At the r²SCAN+rVV10 level, FrNa2BS3 in Pmmn shows an electron effective mass of 1.70 electron masses.
At the r²SCAN+U level, orthorhombic EuUO$_3$ in Pnma shows an electron effective mass of 1.90 electron masses.
At the r²SCAN+rVV10 level, K2Li2NpSe4 in C2/m shows an electron effective mass of 6.10 electron masses.
According to r²SCAN+U, cubic Ra$_2$FePaO$_6$ in Fm-3m has an electron effective mass of 6.80 electron masses.
According to r²SCAN+rVV10, monoclinic C$_{10}$H$_8$Br$_2$CdN$_2$ in C2/c has an electron effective mass of 3.90 electron masses.
At the r²SCAN+rVV10 level, orthorhombic CsSm$_2$CuS$_4$ in Cmcm shows an electron effective mass of 0.62 electron masses.
According to r2SCAN, rhombohedral Ba$_2$SrPoO$_6$ in R-3 has an electron effective mass of 0.66 electron masses.
According to r²SCAN+rVV10, orthorhombic Ca$_3$PbSe$_4$ in Cmmm has an electron effective mass of 0.47 electron masses.